First-principles data

According to DFT-r2SCAN, Heusler Co2NbGa has a density of 8.97 g/cm³, an energy above competing phases of -107 meV/atom, a cohesive energy of 5.00 eV/atom and a states at Fermi level of 0.20 per eV per atom.
According to DFT-r2SCAN, W5Al2B4 (Immm) has a density of 13.33 g/cm³, an energy above competing phases of 25 meV/atom, a cohesive energy of 6.83 eV/atom and a states at Fermi level of 0.30 per eV per atom.
At the DFT-PBEsol level, Zr4Ni3Ge (Pm) shows a density of 7.55 g/cm³, an energy above competing phases of 71 meV/atom and a states at Fermi level of 1.28 per eV per atom.
According to DFT-r2SCAN, LaSnTaO6 (Pna21) has a density of 7.44 g/cm³ and a cohesive energy of 6.54 eV/atom.
At the DFT-r2SCAN level, VSeS (R3m) shows a density of 4.57 g/cm³, an energy above competing phases of 64 meV/atom, a cohesive energy of 4.30 eV/atom and a states at Fermi level of 0.36 per eV per atom.
According to DFT-r2SCAN, CsSi27Sb3 (P-31m) has a density of 2.94 g/cm³, an energy above competing phases of 52 meV/atom, a cohesive energy of 4.33 eV/atom and a states at Fermi level of 0.16 per eV per atom.
At the r2SCAN+rVV10 level, β1-PdZn shows a density of 10.38 g/cm³, an energy above competing phases of -71 meV/atom, a cohesive energy of 3.66 eV/atom and a states at Fermi level of 0.20 per eV per atom.
According to DFT-r2SCAN, LaCdON (R-3m) has a density of 7.17 g/cm³, an energy above competing phases of 157 meV/atom and a cohesive energy of 4.80 eV/atom.
At the DFT-r2SCAN level, Ca3Pd4Pb13 (Pmma) shows a density of 10.01 g/cm³, an energy above competing phases of 18 meV/atom, a cohesive energy of 3.32 eV/atom and a states at Fermi level of 0.40 per eV per atom.
At the r2SCAN+rVV10 level, ordered Ge0.25Si0.75 (R-3m) shows a density of 3.16 g/cm³, an energy above competing phases of 7 meV/atom and a cohesive energy of 4.62 eV/atom.
According to r2SCAN+rVV10, LaReO4(CO3) (Iba2) has a density of 4.62 g/cm³, an energy above competing phases of 8 meV/atom and a cohesive energy of 6.29 eV/atom.
At the r2SCAN+rVV10 level, RbBa3Te3Br (P4/mmm) shows a density of 4.68 g/cm³, an energy above competing phases of 29 meV/atom and a cohesive energy of 4.12 eV/atom.